Simulation summary

## Nb2KSe4 (Pnnm)
r2SCAN+rVV10 results
volume: 25 Å³/atom